At the ωB97X-D3(BJ) level, gaseous ZnMe(tBu)⁻ (doublet, anion of: (tert-butyl)(methyl)zinc) (remark: more diffuse functions might bind the anion more; the ion is at best metastable) shows a zero point energy (ZPE) of 4.180 eV. At the r²SCAN level, an added indium atom in amorphous SiO2 of normal density made by bond switching (in the +1 charge state, mean over the most stable site of each cell) (remark: this method missed its lab check; the glass is a bond-switching model) shows a nearest-neighbor distance of In of 2.79 Å. At the r²SCAN level, an O atom (bonded to 1 In, 1 Ga and 1 Zn; 2.48 Å from the defect) at an O vacancy holding one H (charge -1; as H on metal; the missing O was bonded to 1 In, 1 Ga and 2 Zn; nearest metals Ga at 1.9 Å, Zn at 2.0 Å, In at 2.2 Å, Zn at 2.7 Å and Ga at 3.5 Å) in amorphous InGaZnO4 of low density (5.53 g/cm³) (remark: not checked against measurements; a learned potential made the glass; it may ionize in a larger cell; metals trap two of the electrons, and in HSE06 such forms are almost never as stable as charge +1; without the cell's charged background, about 0.2 eV higher per unit of positive charge; with the core hole its sign may differ) shows an initial-state O 1s binding energy relative to the average for oxygen in the defect-free film of -0.04 eV and an initial-state ΔBE(O 1s) vs. the same atom without the defect of 0.33 eV. At the scalar-relativistic r2SCAN level, an isolated pair of neutral Al and Cl atoms (lowest electronic state found, classical scattering by the repulsive part of the potential, by centre-of-mass energy) (remark: not checked against measurements) shows a σm at 100 eV of 3.03 Å², a σm at 300 eV of 1.58 Å², a σm at 1000 eV of 0.717 Å² and a σm at 3000 eV of 0.293 Å². At the PBEsol (partly with r2SCAN force constants) + T-matrix and Boltzmann transport level, an As-on-N substitution (AsN) in AlN (aluminum nitride) (isotropic average, with 1e20 neutral defects per cm³) (remark: the same calculation in r2SCAN missed its lab check) shows a relative reduction in κph (300 K) of 62 % and a defect-induced thermal resistivity at 300 K of 5.2 m K/kW. According to RPBE on rescaled rev-vdW-DF2 geometries, carbon substituting for a single rhodium atom 3.3 Å beneath the silicon-terminated (011) surface of RhSi in the MnP structure (indexed with b < a < c, C off-site after relaxation) (remark: the same calculation in rev-vdW-DF2 missed its lab check on pure metals; a whole plane shifted sideways, so it may depend on the slab's size) has a ΔEf(C_Rh) vs. CH4(g) − 2 H2(g) and solid Rh of 5.18 eV. According to PBEsol on HSE06 geometries, a F-on-C substitution complexed with the F interstitial (F_C–F_i) in 4H-silicon carbide in P63mc (4H polytype, charge +1, spin 1/2, on the quasi-cubic site of C, about C1 symmetry, nucleus: F with 2 Si at 1.76 to 1.80 Å, part of the defect, 2.95 Å from the atom with the most spin) (remark: probably depends on the cell's size; in a test radical the isotropic part was over 25% off the all-electron value) has a ¹⁹F isotropic hyperfine interaction A_iso of 843 MHz and an axial component b of the fluorine-19 hyperfine interaction (A∥ = a_iso + 2b) of -4.97 MHz. According to LAK on r2SCAN geometries, an O atom (bonded to 2 In and 2 Zn; 3.29 Å from the defect) at interstitial H (charge +1; as a hydroxyl; nearest metals Zn at 2.3 Å, In at 2.6 Å, In at 2.8 Å, Ga at 2.8 Å and Zn at 3.3 Å) in non-crystalline In–Ga–Zn oxide with [In]:[Ga]:[Zn] = 1:1:2 (remark: such values missed their lab check; a learned potential made the glass) has a ¹⁷O QCC (C_Q) of 2.46 MHz. According to transition-state theory with Eckart tunneling on PBE0-D3(BJ)//ωB97X-D3(BJ), the gas-phase conversion of Rh(CH2CHCH2)3 to Rh(CH2CHCH2)2(NH2NH) via protonolysis by N2H4 with release of CH3CHCH2 (remark: the same calculation in ωB97M-V missed its lab check on rates) has a log10 of the high-pressure-limit rate constant (cm³ molecule⁻¹ s⁻¹) at 100 °C of -22.7, a log10 of the high-pressure-limit rate constant (cm³ molecule⁻¹ s⁻¹) at 200 °C of -21.1, a log10 of the high-pressure-limit rate constant (cm³ molecule⁻¹ s⁻¹) at 300 °C of -20.0 and a log10 of the high-pressure-limit rate constant (cm³ molecule⁻¹ s⁻¹) at 400 °C of -19.2. According to CCSD(T) with measured sublimation enthalpies, Ru(CO)5(g) → Ru(s) + 5 CO(g) has an enthalpy of reaction at 298 K of 1.84 eV. At the DD-r2SCAN level, a Ge-on-N substitution (GeN) in beta-silicon nitride (3-coordinate N site, mean N–Si bond length 1.73 Å, spin-only moments 0 μB (charge +1) and 1 μB (charge 0)) (remark: one charge is never the lowest (negative U)) shows an offset ΔQ of the potential energy curve minima for charge states +1 and 0 of 3.85 amu^½ Å and a maximum displacement of any atom between the q = +1 and q = 0 geometries of 0.41 Å. According to RPBE//rev-vdW-DF2, atomic Ti adsorbed on Si-terminated C54-TiSi2(111) precovered with 8.8 Si per nm² (1.36 nm² cell) (remark: the same calculation in rev-vdW-DF2 missed its lab check on clean surfaces) has an E_form relative to bulk Ti of -0.63 eV and a change in adsorbate binding energy from the clean surface (positive = weakened, negative = strengthened) of -0.35 eV. According to GGA-PBEsol, the band of the antisymmetric deformation of CH3 bonded to Si (2 modes per cell) at the reacting site after the step O-H* + SiMe2(NMe2)2 → O-SiMe(NMe2)2* + CH4 on α-cristobalite SiO2(101) slab bearing 4.9 single silanols (≡Si-OH) per square nanometer of surface (A_cell = 1.6 nm²) (remark: such values missed their lab check in r2SCAN+rVV10; the product may have lower forms) has an intensity-weighted mean harmonic frequency of 1380 cm⁻¹. According to HSE06, the B interstitial (B_i) in Si (silicon) (charge 0, spin 1/2, about Cs symmetry, nucleus: Si with 1 B at 2.02 Å and 3 Si at 2.35 to 2.38 Å, 2.02 Å from the atom with the most spin) (remark: this charge is never the stable one; the isotropic part lacks core polarization) has a ²⁹Si HFC Axx (principal value of smallest magnitude) of -19.5 MHz, a ²⁹Si principal hyperfine coupling constant (intermediate in magnitude) of -20.1 MHz and a largest-magnitude principal value of the ²⁹Si hyperfine tensor of -22.5 MHz. According to r2SCAN molecular dynamics, one impact of a neutral 6.8 eV Xe atom on bare Pt(111) (incident at 45° from the normal, on a line that passes 0.89 Å from Pt at the top and 1.11 Å from Pt at the top, slab at 0 K, depths below the host's highest atom, negative above it) (remark: one trajectory, not a mean) has an instantaneous slab kinetic energy (t = 357.9 fs) of 1.62 eV. At the r2SCAN+rVV10 level, the reaction Si-O + HCl → Si-Cl + H-O of one molecule with one Si-O bond in amorphous Si2N2O (at one 1.63 Å bond picked for a low transition state and for a low product, with the attacked Si bonded to 3 O and 1 N, and the leaving O to 2 Si at an angle of 120° to the bond) (remark: a learned potential made the glass) shows a ZPE(pre-reaction complex) − ZPE(free molecule) − ZPE(empty glass) of 0.06 eV. According to LAK on r2SCAN geometries, InP (F-43m) with 6.25% of the In atoms replaced by Ge (1.2×10²¹ cm⁻³) (periodic impurity array (q = 0), undoped r2SCAN+rVV10 latt. params., w/o SOC) (remark: not checked against measurements; its carriers are neither clearly free nor bound) has a magnetic moment per impurity atom of 0.79 μ_B, a μ(Ge) of 0.15 μ_B and a mag. moment on the atoms bonded to Ge of 0.24 μ_B. At the B3LYP-D4/C-PCM level, the third transition state in the aqueous cleavage of the Sn-O bond of Sn(OH)3-OSn(OH)3 (a cluster model of SnO2) by HF2⁻ with NH4⁺ (3 further explicit waters, etchant at 1 mol/L, its parts already together, a path on which the metal first binds the new group; at this point: Sn-O breaks) shows a Sn(central)–O(leaving) bond length of 3.243 Å and an unsigned wavenumber of the imaginary mode of 78 cm⁻¹. At the harmonic transition-state theory on rev-vdW-DF2 level, the reaction H2* → 2 H* on Al/Co-terminated CoAl(110) (remark: this method missed its lab check on barriers; it probably has a faster way to split; the saddle is mainly another motion than the bond's breaking) shows a 200 °C forward rate constant, log10(k/s⁻¹) of 10.4, a 300 °C forward rate constant, log10(k/s⁻¹) of 10.6, a 400 °C forward rate constant, log10(k/s⁻¹) of 10.6, a log10 of the reverse rate constant in s⁻¹ at 300 °C, per site at unit coverages of 0.8 and a log10 γ at 300 °C, γ = reaction probability per gas-surface collision of -1.0. At the r2SCAN+rVV10 level, a surface O atom (bonded to 5 Mg, and to Si of the adsorbate; 0.2 Å above the adsorbate-free surface's top heavy atom) beside intact adsorbed SiH3(NiPr2) on clean (100) surface of MgO (adsorbed at an areal density of 0.71/nm²) shows a length of the shortest oxygen–magnesium bond of 2.18 Å, a maximum O–Mg bond length of 2.30 Å and an O(surface)-Si(adsorbate) bond distance of 1.73 Å. According to r2SCAN on r2SCAN+rVV10 geometries, a surface O atom (bonded to 3 Hf; 1.8 Å below the surface's top heavy atom; one of 4 alike) of monoclinic HfO2(001) after amination, with bridge-bonded NH2 at 3.8 nm⁻² and bridge-bonded OH at 3.8 nm⁻² (remark: the surface is metastable, as it has a lower form) has an O Bader charge (ground state) of -1.32 e and a Bader charge on core-ionised O, counting the hole's positive charge of -0.79 e. At the r2SCAN+rVV10 level, Ta_6 cluster on TiN(111) with O at 100% of the next-layer N sites (most stable 3D or vertical isomer) (remark: an idealized termination) shows a shortest Ta-Ta internuclear distance in the cluster of 2.50 Å, a minimum distance to surface O atoms of 1.97 Å, a Bader charge transfer from the cluster to the support (positive when the cluster loses electrons) of 4.23 e, a cluster net spin magnetic moment from Hirshfeld analysis of 0.0 μ_B and an E_adh, frozen free-cluster reference (positive = bound) of 11.57 eV. At the PBE0-D3(BJ)/SMD//B3LYP-D4 level, the aqueous cleavage of the Y-O bond of Y(OH)F(H2O)-OY(OH)2(H2O) (a cluster model of Y2O3) by H3PO4 (3 further explicit waters, etchant at 1 mol/L, a path on which the metal first binds the new group) (remark: this method missed its lab check; includes the metal's uptake of water; the metal may hold too few waters; forms with a further bridge, which can be much lower, were left out) shows a ΔG of the product complex vs. separated reactants (25 °C) of -132.5 kJ/mol. According to r2SCAN+rVV10, the Zn interstitial (Zn_i) in gamma-indium monoselenide in R3m (remark: the spin is unsure; a lower state may be missing) has an unpaired electron count at charge +2 of 0.0, an unpaired electron count at charge +1 of 1, an unpaired electron count at charge 0 of 0.0 and a m_loc(Zn), q = +1, PAW-sphere projection of 0.20 μ_B.